Computed values

1. KVO2(SO4) in No. 14: r²SCAN+U shear modulus G 10 GPa, elastic modulus 22 GPa
2. Sb8Se3 in No. 166, (01-18) slab: r²SCAN+D4 (remark: perhaps lowered by a distortion) surface energy 0.46 J/m²
3. Ti3SnO8 in No. 3: HSE06 calculated smallest direct band-gap energy Eg,dir 4.22 eV, ρ_calc 5.12 g cm⁻³, ΔE vs. competing phases 40 meV per atom
4. ordered CuAlTe1.5Se0.5 in No. 5: phonons at Γ and the response to a field (r²SCAN) static dielectric constant εs (AMSET input) 10.0, effective POP energy 36 meV
5. ordered Mg0.25Zn0.75Se in No. 121: AMSET without the carriers' screening of phonons (r²SCAN's bands fitted to HSE06's, with spin-orbit coupling) Fröhlich scattering fraction for holes in the impurity-free crystal at 900 K 95 %, p-type power factor anisotropy at 900 K (AMSET, best-axis peak over worst-axis value at the same doping) 1.0, (S²σ)_max for hole doping along the highest-PF axis (AMSET, T = 900 K) 13.6 μW/(cm K²), hole conductivity σp from AMSET (10¹⁹ holes/cm³, 900 K) 10 S/cm, AMSET carrier mobility at a p-type doping level of 10¹⁹ cm⁻³ and T = 900 K 6 cm2/V·s
6. molybdenum oxytrifluoride in No. 14: r²SCAN maximum local magnetic moment 0.39 Bohr magnetons, spontaneous magnetization 0.00 T, energy of the lowest non-ferromagnetic order relative to the ferromagnetic state -31 meV per magnetic atom
7. A15-type V3Ge, wavelength: 633, thickness: 10: PBEsol, for the best-conducting or the mean polarisation (remark: above a zero of ε1 at 0.74 eV that is too damped to count) lowest plasmon energy for the most conductive or the average polarisation 19.88 eV
8. TiGeO4 in No. 109: r²SCAN formation energy per atom -2.52 eV per atom
9. Ti8C4N in No. 166: r²SCAN ρ_calc 4.67 g cm⁻³, ΔE vs. competing phases 15 meV per atom, cohesive energy of the solid 6.60 eV per atom, total density of states (TDOS) at EF 0.39 per eV per atom
10. PbBi2Se4 in No. 166: HSE06+D3 formation energy per atom -0.47 eV per atom
11. CoCu3Al4 in No. 123, (110) slab: r²SCAN vacuum work function 4.66 eV
12. In4Bi3As in No. 221: r²SCAN+rVV10 net magnetization 0.00 μ_B/atom
13. magnesite (magnesium carbonate) in No. 167: HSE06 calculated smallest direct band-gap energy Eg,dir 7.69 eV
14. Cd3BeTe4 in No. 215: HSE06 calculated Eg 2.03 eV
15. SrO3 in No. 113: rev-vdW-DF2 ρ_calc 4.52 g cm⁻³, ΔE vs. competing phases 93 meV per atom
16. ZrVCl6 in No. 163: Boltzmann equation in r²SCAN+U+rVV10 (remark: without scattering by spins) lattice thermal conductivity along the least conductive direction at room temperature (dispersion-corrected r2SCAN+U) 0.69 W/(m·K), ratio of maximum to minimum directional lattice thermal conductivity at room temperature from r2SCAN+U with van der Waals corrections 4.22, directionally averaged lattice thermal conductivity κ_lat at room temperature from r2SCAN+U with van der Waals corrections 2.16 W/(m·K)
17. Sc4SiSe3 in No. 139: r²SCAN formation energy per atom -1.62 eV per atom
18. K2Sb4S7 in C2/c, (110) surface: r²SCAN+rVV10 ionization energy 5.28 eV
19. BaMnS2 in Pnma: HSE06 calculated smallest direct band-gap energy Eg,dir 2.83 eV
20. TiWRe in Cmcm: r²SCAN, with independent particles optical constant k of the film at 248 nm 3.78, film refractive index at 248 nm 2.79
21. Sc2Mo in No. 129: r²SCAN rms group velocity of electrons at the Fermi energy 2.88 10⁵ m/s, plasma frequency for light polarized along a 3.09 eV, ωp (E ∥ b) 3.09 eV, intraband plasma frequency for c-axis polarisation 1.90 eV
22. Mg2Ga2SeS4 in No. 164: HSE06 calculated Eg 1.22 eV
23. Mg2Pd4AlSn in R-3m: r²SCAN net magnetization 0.00 μ_B/atom
24. Cu5Ag in No. 123: r²SCAN formation energy per atom 0.06 eV per atom
25. LiSrWF8 in No. 82: r²SCAN+U volume per atom 13.2 Å3/atom
26. ZnAlON in No. 26: HSE06 κL along the highest-κL direction (BTE, HSE06, 300 K) 30.04 W/(m·K)
27. chalcopyrite silver gallium sulfide, bands: hse06, direction: fastest, kelvin: 300, field: 100, length: 50, deformation: 1.5: ensemble Monte Carlo (on r²SCAN's valleys corrected by HSE06, with an input set by hand) (remark: with an input chosen by hand) electron peak velocity v_peak 1.828 10⁷ cm/s, field strength at which the electron drift velocity rises to 90% of its maximum 39 kV/cm, electric field at peak electron drift velocity 54 kV/cm, electron velocity roll-off from the peak field Ep to 2E_p 32 %, electron drift velocity vd at E = 100 kV/cm 1.33 10⁷ cm/s, average carrier energy for electrons under a 100 kV/cm applied field 0.738 eV
28. Pb2OSe in No. 59: r²SCAN volume per atom 26.4 Å3/atom
29. Zr3SiO8 in No. 121, (100) slab: LDA surface energy 1.69 J/m²
30. Sr2FeAl3O8 in P21, (001) surface: r²SCAN surface energy 1.21 J/m²
31. RuBe4 in No. 63, (112) slab: r²SCAN surface energy 2.36 J/m²
32. MnIr2 in No. 8, (101) slab: r²SCAN+rVV10 surface energy 2.79 J/m²